DFT results

r2SCAN+rVV10 run on tetragonal PdCrO₄ (space group I4₁md, no. 109), (110) facet, slab thickness = 6.7 Å finished: ionization potential = 6.56 eV
HSE06 run on AgCuGa4 (space group P4/mmm), Mg substituting for Ag, 1 in 4 (remark: doubtful: it includes the strain energy of another functional's geometry) finished: substitutional energy = 0.27 eV